Computed values

According to DFT (PBEsol), intermetallic Ba4Pt2AuZn (P-6m2) has a V/N of 37.3 Å3/atom.